Simulation summary

| Formula | Symmetry | Method | Cell volume per atom [Å3/atom] |
|---|---|---|---|
| CoRhBi | I-4m2 | r2SCAN+rVV10 | 19.2 |
| Mn2Zn2C | P-3m1 | r2SCAN meta-GGA | 12.0 |